Computed values

Crystal & Space group & System & Theory & Remark & Result \\
\hline
Pt12PdIn3 & P4/mmm & - & mBEEF & - & DOS near E$_{F}$ (about ±0.4 eV) 0.810 states/eV per atom \\
Mo2 Nb1 Se1 Te7 Ti1 & #6 & - & r2SCAN+rVV10 & - & DOS near E$_{F}$ (about ±0.4 eV) 0.591 states/eV per atom; formation energy referenced to the Pmm2 phases of TiMo$_{2}$NbSe$_{8}$ and TiMo$_{2}$NbTe$_{8}$ 12.68 meV per atom \\
Ag3 Cu1 La2 Sn4 & #115 & point defect Ag$_{Sn}^{0}$ (site 2 of 3), vs. pure elements, 30 atoms/cell & DFT-LDA & doubtful: it includes the strain energy of another functional's geometry & ΔE$_{f}$ 0.53 eV \\
Ca1 Cu4 P2 & #136 & (001) face, film 5.6 angstroms in thickness & BLYP & - & WF 3.71 eV \\
O1-nickel dioxide & #164 & - & r2SCAN+D3(BJ) & doubtful & cell length c 4.394 Å \\
Au3 Ga1 Sr2 & #25 & - & mBEEF & - & DOS near E$_{F}$ (about ±0.4 eV) 0.499 states/eV per atom \\
Ag1 Mg1 Pd1 Sr1 & #160 & (11$\bar{2}$0) face, film 11.5 angstroms in thickness & r2SCAN meta-GGA & - & surface energy 0.83 J m⁻² \\
In1 Sb2 Ti6 & #189 & point defect Bi$_{Sb}$, dopant: Bi, 16.7% & DFT (PBEsol) & - & DOS near E$_{F}$ (about ±0.4 eV) 0.828 states/eV per atom \\
TiTaMo2 & Cmcm & - & PET-OMAD-S (machine-learned potential) & without LO-TO splitting & highest phonon wavenumber at q = 0 (without LO–TO splitting) 272 1/cm \\
Al2 C1 S1 & #122 & point defect Cl$_{S}$, site fraction 1/10 & r2SCAN meta-GGA & - & cell parameter a 5.026 Å; cell length c 9.671 Å; mean dopant–neighbour distance over the 4 closest atoms 2.552 Å; relative change in volume per atom 0.347 % \\
Au10 Pd1 W2 Zn3 & #38 & - & MACE-MPA-0 (machine-learned potential) & - & ΔH$_{f}$ 0.17 eV/atom \\
Ca2 Sr1 Te3 & #71 & (001) face, film 6.8 angstroms in thickness & DFT-LDA & - & calculated band-gap energy 0.69 eV \\
RbLi2BiCl6 & R-3 & (11-20) surface, 6.6 Å film & HSE06 hybrid DFT & doubtful: the cells may differ in a second way, such as a distortion that only some of them made, so their differences needn't come from the stated change & calculated band-gap energy 4.69 eV \\
Ge2 Hf1 Ni2 & #129 & (100) face, film 7.5 angstroms in thickness & r2SCAN meta-GGA & - & DOS near E$_{F}$ (about ±0.2 eV) 0.573 states/eV per atom \\
Pt1 S6 Sn1 Ti1 & #146 & - & SevenNet-0+D3(BJ) (machine-learned potential) & doubtful: it relaxed to a cell whose proportions differ from the given one's by over 8% & atomic volume 19.0 Å^3/atom \\
La3Co2Si2N3 & I4/mmm & - & DFT (PBEsol) & - & DOS near E$_{F}$ (about ±0.2 eV) 0.420 states/eV per atom; isotropic shear modulus μ (Hill approximation) 77.11 GPa; polycrystalline Young's modulus (Hill) 198.4 GPa; elastic modulus C$_{11}$ 228.4 GPa; elastic modulus C$_{12}$ 116.3 GPa; elastic modulus C$_{13}$ 100.7 GPa \\
O5 Pb2 Te1 & #12 & - & AK13 & - & CBM effective mass 0.83 m_e \\
Ca2 N1 Pd1 Rh1 & #123 & point defect O$_{N}$, site fraction 1/6 & DFT (PBEsol) & - & DOS near E$_{F}$ (about ±0.4 eV) 0.458 states/eV per atom \\
Hf1 Nb1 Pt1 S6 & #156 & point defect Pt$_{S}^{0}$ (site 6 of 6), 36-site supercell & r2SCAN+D3(BJ) & - & avg. 1NN radial relaxation around the defect (+ outward, − inward) 0.044 Å; max. displacement of host atoms 0.117 Å \\
Cs2CuMnCl6 & I4/mmm & (100) surface, 10.8 Å film & r2SCAN meta-GGA & - & WF 5.75 eV \\
S1 Sb4 Sc5 & #139 & - & PET-OMAD-S (machine-learned potential) & - & ΔH$_{f}$ -1.16 eV/atom \\
P1 Sb2 Sc6 & #189 & point defect V$_{Sb}^{0}$, 27-site supercell & r2SCAN meta-GGA & doubtful: the average over energy may be far from the value at the Fermi level itself, and can even change the other way & DOS near E$_{F}$ (about ±0.4 eV) 1.044 states/eV per atom \\
Ba1 Ca1 Ge1 & #62 & - & HSE06 hybrid DFT & - & calculated minimum direct band gap 0.691 eV \\
WReS4 & Cm & sheet, 2 layers & MS-PBEl & - & DOS near E$_{F}$ (about ±0.2 eV) 0.479 states/eV per atom \\
InCu3O2 & Ibam & - & HSE06 hybrid DFT & - & DOS near E$_{F}$ (about ±0.4 eV) 0.048 states/eV per atom \\
Ir1 Ru1 & #51 & (001) face, film 9.4 angstroms in thickness & DFT (PBEsol) & - & surface energy 3.26 J m⁻² \\
Al2 Cu1 Ti3 & #10 & - & DFT (PBEsol) & - & Debye temperature from elastic constants 461.7 K \\
Ag2 K1 P1 Se4 & #121 & (100) face, film 3.4 angstroms in thickness & DFT (PBEsol) & - & electron affinity (EA) 3.39 eV \\
C3 Ge3 Si4 & #8 & - & GFN1-xTB (tight binding) & - & DOS near E$_{F}$ (about ±0.4 eV) 0.211 states/eV per atom \\
Ca3 S1 Te2 & #164 & (11$\bar{2}$0) face, film 4.3 angstroms in thickness & SCAN+rVV10 & doubtful: it includes the strain energy of another functional's geometry & surface energy 0.67 J m⁻² \\
Ca1 Rh2 Si2 & #139 & (100) face, film 8.1 angstroms in thickness & r2SCAN+SOC & - & DOS near E$_{F}$ (about ±0.2 eV) 0.400 states/eV per atom \\
As2 La6 Sb3 Te1 & #12 & point defect V$_{La}^{0}$ (next to 3 As and 3 Sb), vs. pure elements, 36 atoms/cell & DFT (PBEsol) & - & ΔE$_{f}$ 5.18 eV \\